intermetallic Cu₂AuZn₂ [C2/m, #12] was studied in r2SCAN, where its magnitude of e²qQ/h at the Zn site equals 5.44 MHz and its highest NQR transition frequency for Zn equals 1.51 MHz.
Within r²SCAN+U+rVV10, rubidium lead cobalt chloride (RbPbCoCl₅) [C2/c, #15] is found to have a mean atoms-in-molecules (AIM) charge on Rb of 0.88 e, a mean atoms-in-molecules (AIM) charge on Pb of 1.35 e, a mean atoms-in-molecules (AIM) charge on Co of 1.24 e and a mean atoms-in-molecules (AIM) charge on Cl of -0.69 e.
Ac(CN₂)Cl [P2₁/m, #11] was studied in r2SCAN, where its mean atoms-in-molecules (AIM) charge on Ac equals 2.31 e, its mean atoms-in-molecules (AIM) charge on C equals 1.75 e, its mean atoms-in-molecules (AIM) charge on N equals -1.64 e and its mean atoms-in-molecules (AIM) charge on Cl equals -0.79 e.
NaPu2Te3 [Immm] was studied in HSE06, where its calculated Eg (one spin channel) equals 2.41 eV.
Within r2SCAN, intermetallic Ca₂NiAl₃ [R3̄m, #166] is found to have a magnitude of e²qQ/h at the Ni site of 6.05 MHz, a highest NQR transition frequency for Ni of 3.03 MHz, an electric field gradient (EFG) Vzz at aluminum nuclei of -0.96 ×10²¹ V/m², an EFG asymmetry parameter η at the Al site of 0.74, a magnitude of e²qQ/h at the Al site of 3.40 MHz and a highest NQR transition frequency for Al of 0.939 MHz.
intermetallic YAg₂Al₅ [Immm, #71] was studied in r2SCAN, where its shortest Ag–Al distance equals 2.54 Å and its shortest Y–Ag distance equals 3.13 Å.
Within r²SCAN+U, cesium cerium bromide (Cs₂Ce₃Br₈) [P1̄, #2] is found to have a distance to the convex hull of 34 meV per atom and a theoretical density of 4.09 g cm⁻³.
Within r²SCAN+rVV10, TlAuBr₂Cl₂ [C2/c, #15] is found to have a hole effective mass along the b axis of 1.9 m0, a hole mass 19° off the c-axis of 3.8 m0 and a m* of holes at 19° from the normal to (100) of 6.8 m0.